DFT results

crystal & system & method & N–Ir–N valence angle [°] \\
\hline
gaseous Ir(Me-amd)(C2H4) & name: (N,N'-dimethylacetamidinato)(ethylene)iridium & ωB97X-D3(BJ) & 64 \\